crystal; space group; case; method; remark; substitution energy [eV]
tetragonal YFe₂Ga₂C; P4/mmm; Zr(Y) center, 1 in 4; DFT-r2SCAN; -; 0.56
tetragonal Ta₄AlGe; P4/mcc; Ti(Ta) center, 1 in 16; DFT (LDA); doubtful: it includes the strain energy of another functional's geometry; -0.43
rhombohedral Ga₇P₄As₂Sb; R3m; In(Ga) center (site 3 of 7), 1 in 21; r²SCAN+SOC; doubtful: it includes the strain energy of another functional's geometry; 0.30
hexagonal Ti₅Sn₃; P6₃/mcm; Ta(Ti) center (15-fold site), 1 in 20; DFT-HSE06; -; 0.76
Cr3Si-type Ti₃Pt; -; Al(Ti) center, 1 in 24; PET-OMAD-S (machine-learned potential); -; -0.11
cubic ScCuZnAl; F-43m; Ti(Sc) center, 1 in 8; SOGGA; doubtful: it includes the strain energy of another functional's geometry; 0.71
rhombohedral CsRb₂Ag₃Bi₂; R-3m; Pt(Ag) center, 1 in 12; DFT-r2SCAN; -; 0.52
cubic VPt₃; Pm-3m; Ag(Pt) center, 1 in 24; DFT-r2SCAN; -; 1.09
trigonal ZrTi₂Te₆; P-31m; Mo(Ti) center, 1 in 6; MACE-MPA-0 (machine-learned potential); doubtful: it includes the strain energy of another functional's geometry; 1.83
cubic Sr₃InO; Pm-3m; Ga(In) center, 1 in 8; DFT-HSE06; -; 0.42
tetragonal W₂Ag₂CuAl₃; P4mm; Ti(W) center (next to 4 Ag, 4 Al and 4 Cu), 1 in 8; GAM; doubtful: it includes the strain energy of another functional's geometry; -1.73
orthorhombic Cs₂TiP₂; Ibam; vanadium-for-titanium substitution, 1 in 6; r²SCAN+rVV10; -; 1.18